[optB88-vdW//rev-vdW-DF2] surface reaction SiClI_ads → SiCl_ads + I_ads on Ti5Si3(0001), Si/Ti termination (remark: not checked against measurements; the program warned about an electronic state): reaction energy (each species adsorbed separately) = -0.83 eV
[r2SCAN on r2SCAN+rVV10 geometries] a-HfAl2O5, reaction Hf-O + H2 → Hf-H + H-O of one molecule with one Hf-O bond, one scissile bond of 1.93 Å selected for a low-lying transition state, with 7 O around the target Hf and 2 Hf around the leaving O, whose other bond is at 150° to it (remark: the same calculation in r2SCAN+rVV10 missed its lab check on reaction energies; a learned potential made the glass; the search is unsure in glasses with a metal; the attacked bond doesn't fully break): reaction energy (from the free gas and the empty glass, negative if favourable) = 1.29 eV